First-principles data

rhombohedral Y8Bi3SbTe4 (#166), B_i^0, 32-atom cell by SOGGA11 => density of states N(E) averaged over approximately EF ± 0.4 eV 0.394 states/eV per atom
V5Al (C2/m), Ti substituting for V (site 2 of 3), 1 in 20 by DFT-PBEsol => density of states N(E) averaged over approximately EF ± 0.4 eV 1.099 states/eV per atom